{"formula": "Ir", "sg": "Fm-3m, no. 225", "case": "free-standing 0.67 nm thick (111) film, 3-atomic-layer slab, ordered O adsorption on the top side at a coverage of 7.8 × 10¹⁴ atoms/cm²", "xc": "PBEsol on rescaled r2SCAN geometries", "remark": "not checked against measurements", "[E(slab + n O) − E(slab) − (n/2) E(O2)]/n without ZPE [eV]": -1.76}
{"formula": "Cu", "sg": "Fm-3m, no. 225", "case": "free-standing 0.76 nm thick (110) film, 6-atomic-layer slab, ordered O adsorption on the top side at a coverage of 5.5 × 10¹⁴ atoms/cm²", "xc": "RPBE on rescaled r2SCAN geometries", "remark": "not checked against measurements", "[E(slab + n O) − E(slab) − (n/2) E(O2)]/n without ZPE [eV]": -1.27}
{"formula": "TiSi2", "sg": "Fddd, no. 70", "case": "free-standing 0.64 nm thick (001) film, a < b < c, 3 atomic layers thick, ordered O adlayer on the top surface at 5.1 atoms/nm²", "xc": "r2SCAN", "remark": "not checked against measurements", "[E(slab + n O) − E(slab) − (n/2) E(O2)]/n without ZPE [eV]": -3.72}